DFT results

| Compound | Space group | Case | Method | Result |
|---|---|---|---|---|
| YAuSi | P63mc | - | LDA | density of states within about 0.2 eV of the Fermi level 0.440 states/eV per atom |
| (110) Sc2RhPd surface | P4/mmm | 11.3 Å thick | v2-sregTM | density of states within about 0.2 eV of the Fermi level 0.647 states/eV per atom |
| AgCu7 | P4/mmm | - | r²SCAN | density of states within about 0.2 eV of the Fermi level 0.277 states/eV per atom |
| (110) Ru2NiAl2 surface | I4mm | 8.3 Å thick | PBEsol | density of states within about 0.2 eV of the Fermi level 1.017 states/eV per atom |
| NiAgCu4 | P-3m1 | - | PBEsol | density of states within about 0.2 eV of the Fermi level 0.462 states/eV per atom; spin polarisation near the Fermi level -11.86 %; shear modulus (Hill average) 57.43 GPa; Young's modulus (Hill average) 154.3 GPa; elastic constant C11 270.9 GPa; elastic constant C12 126.2 GPa |
| (100) SrAuP surface | I41md | 8.5 Å thick | r²SCAN | density of states within about 0.2 eV of the Fermi level 0.361 states/eV per atom |
| CeRh2Ge2 | I4/mmm | (100) surface, 6.2 Å film | HISS | density of states within about 0.2 eV of the Fermi level 0.409 states/eV per atom; spin polarisation near the Fermi level -7.81 %; largest spin moment on one atom 1.058 μB |
| (110) Co3CuAl4 surface | P2/m | 6.9 Å thick | r²SCAN+rVV10 | density of states within about 0.2 eV of the Fermi level 0.609 states/eV per atom |
| (101) NbV4Mn5 surface | P4/mmm | 11.3 Å thick | r²SCAN | density of states within about 0.2 eV of the Fermi level 0.651 states/eV per atom |
| CaCuAs | P-6m2 | - | r²SCAN+rVV10 | density of states within about 0.2 eV of the Fermi level 0.240 states/eV per atom; mean Fermi velocity 4.083 10⁵ m/s |
| Hf3TiP4 | - | (11-20) film, about 7 Å thick, with Sb for the outermost P | HSE06 | density of states within about 0.2 eV of the Fermi level 0.420 states/eV per atom |
| Mg3Sc3Pd2Au | - | (10-10)-oriented film, thickness ≈ 12 Å, indices referred to the ordered cell, Ca substituted for the outermost Mg | GAM | density of states within about 0.2 eV of the Fermi level 0.969 states/eV per atom |
| (11-20) HfWSi2C4 surface | P3m1 | 4.8 Å thick | r²SCAN+SOC | density of states within about 0.2 eV of the Fermi level 0.251 states/eV per atom |
| Ti3Cu2Al4 | C2/m | (001) surface, 20.3 Å film | r²SCAN | density of states within about 0.2 eV of the Fermi level 0.549 states/eV per atom |
| (010) Fe3Si4 surface | C2/m | 5.4 Å thick | PBEsol | density of states within about 0.2 eV of the Fermi level 0.871 states/eV per atom; spin polarisation near the Fermi level -9.52 %; largest spin moment on one atom 1.858 μB |
| InGaTe | P3m1 | - | HSE06 | density of states within about 0.2 eV of the Fermi level 0.280 states/eV per atom; mean Fermi velocity 8.469 10⁵ m/s |